formula & symmetry & system & functional & remark & result \\
\hline
CePtIn intermetallic & No. 189 & (10-10) face, t$_{film}$ = 19.5 Å & DFT-PBEsol & - & E$_{vac}$ − E$_{F}$ 3.06 eV \\
CsCuF$_{3}$ (cesium copper fluoride) & No. 140 & - & mTASK & - & D(E) averaged from about 0.4 eV below to about 0.4 eV above E$_{F}$ 0.209 states/eV per atom \\
MoRu$_{2}$Si (molybdenum ruthenium silicide) & No. 123 & (110) face, t$_{film}$ = 6.0 Å & DFT (r2SCAN) & - & D(E) averaged from about 0.2 eV below to about 0.2 eV above E$_{F}$ 0.771 states/eV per atom \\
Sb$_{4}$S$_{3}$SeTe$_{2}$ & No. 160 & $\mathrm{I_{S}}$ (site 2 of 3), 4.76% I substitution & HSE06+D3(BJ) & - & calculated widest band gap in the vicinity of the Fermi level 0.734 eV; calculated electronic gap between occupied and empty levels 0.000 eV \\
Ta2WVS8 & Pmm2 & - & rVV10 & doubtful & spin polarization near E$_{F}$ -13.08 % \\
BaPdAgZn intermetallic & No. 160 & (11-20) face, t$_{film}$ = 4.5 Å & DFT-PBEsol & - & D(E) averaged from about 0.2 eV below to about 0.2 eV above E$_{F}$ 0.469 states/eV per atom \\
BaAgBi intermetallic & No. 194 & (11-20) face, t$_{film}$ = 7.4 Å & DFT-PBEsol & - & E$_{vac}$ − E$_{F}$ 3.64 eV \\
TiCo6Si5 & P2/m & neutral Si vacancy (12-fold site), 48-atom cell & DFT-PBEsol & doubtful & net μ$_{spin}$ per cell 4.725 Bohr magnetons \\
SrAl$_{2}$TiO$_{6}$ (strontium aluminum titanium oxide) & No. 15 & (100) face, t$_{film}$ = 7.8 Å & DFT (LDA) & - & conduction band minimum below the vacuum level 2.84 eV \\
Ta$_{9}$Pd$_{26}$Si (tantalum palladium silicide) & No. 139 & - & MS-B86bl & - & D(E) averaged from about 0.4 eV below to about 0.4 eV above E$_{F}$ 0.388 states/eV per atom \\
MgBrAt & No. 12 & atomically thin sheet, 1 ML & rVV10 & - & effective mass of electrons 0.25 m0 \\
molybdenum disilicide & No. 62 & (001) face, t$_{film}$ = 4.2 Å & r2SCAN+SOC & - & surface energy per unit area 2.70 J m⁻² \\